DFT results

TaTiO4 in P-4m2, No. 115
functional: PBEsol
mean density of states in a window of roughly ±0.2 eV centred on E_F: 0.734 states/eV per atom
spin polarisation near the Fermi level: 85.15 %
max. atomic spin moment m_s: 0.688 μB